First-principles data

We ran r²SCAN+rVV10 on Cu3 O4 (C2/m, no. 12) and found that its formation energy is -0.62 eV per atom.
When chromium nitride (CrN) (P6̄m2, no. 187) is calculated with DFT-PBE, the formation energy is -0.50 eV per atom. As measured, CrN (Fm-3m) has a formation enthalpy of -117 kJ/mol (298 K).
We ran DFT-r2SCAN on ordered Ge₀.₅Si₁.₅MoN₄ (Pm, no. 6) and found that its formation energy is -0.91 eV per atom.
When Mn1 Rh4 Sb2 Sc1 (R3̄m, no. 166) is calculated with DFT-r2SCAN, the volume is 16.1 Å³ per atom.
We ran DFT-r2SCAN on RbYbLuF6 (I4mm) and found that its formation energy is -3.90 eV per atom.
We ran DFT-r2SCAN on AgPdF3 (Imma) and found that its formation energy is -1.32 eV per atom.
We ran r²SCAN+U fit to orders, Monte Carlo on Al1 Mo2 O6 V1 (R32, no. 155) (transition: Néel) and found that its Néel temperature by the fit to orders is 882 K.
When Al2 K2 O7 Sb2 (P3̄m1, no. 164) is calculated with DFT-r2SCAN, the shear modulus is 27 GPa and the Young's modulus is 68 GPa.
We ran DFT-r2SCAN on La1 Ru3 Zn2 (P6/mmm, no. 191) (spin-paired calculation) and found that its calculated band gap is 0.00 eV.
When ScNiSn (P63/mmc) is calculated with DFT-r2SCAN, the density is 6.77 g/cm³, the energy above competing phases is 51 meV/atom, the cohesive energy is 4.58 eV/atom and the states at Fermi level is 0.62 per eV per atom.
We ran DFT-r2SCAN on Ho1 K1 O2 (R3̄m, no. 166) and found that its density is 6.22 g/cm³ and its energy above competing phases is -157 meV/atom. As measured, Ho1 K1 O2 (R-3m) has a density of 6.15 g/cm³ (α-NaFeO2 type, X-ray density).
We ran r²SCAN+U on O28 Rb6 V11 (Cm, no. 8) (remark: the magnetic order is undecided) and found that its largest atomic moment is 0.61 μB and its magnetisation is 0.08 T.
When FeBr₂·2H₂O (Cm, no. 8) is calculated with r²SCAN+U+rVV10, the largest atomic moment is 3.41 μB, the magnetisation is 0.00 T and the lead of parallel spins over the best other order is -33.7 meV per magnetic atom.
We ran DFT-r2SCAN on Ba2 Cs2 O9 U2 (P1, no. 1) (spin-paired calculation) and found that its volume is 18.6 Å³ per atom.
When wurtzite magnesium telluride is calculated with DD-r²SCANH with spin-orbit coupling, the excess of the least direct gap over the band gap by DD-r2SCANH is 0.00 eV.
We ran DFT-r2SCAN on B2 Ba1 Hf1 O6 (R3̄c, no. 167) and found that its shear modulus is 38 GPa and its Young's modulus is 101 GPa.